DFT results

| Formula | Space group | Theory | Remark | Highest phonon wavenumber at q = 0 (without LO–TO splitting) [cm⁻¹] |
|---|---|---|---|---|
| K3OI | Pm-3m | r2SCAN+rVV10 | without LO-TO splitting | 234 |